Na2TlCeSe4 (P2/m, monoclinic) by r2SCAN+rVV10 → bare plasma frequency ω_pl 1.56 eV, rms Fermi velocity ⟨v_F²⟩^(1/2) 1.55 ×10⁵ m/s, figure of merit ρ_0λ 66.8 ×10⁻¹⁶ Ω m², lowest free-carrier plasma energy 0.90 eV, maximum plasma frequency 1.95 eV, ρλ product along the best axis 47.4 ×10⁻¹⁶ Ω m²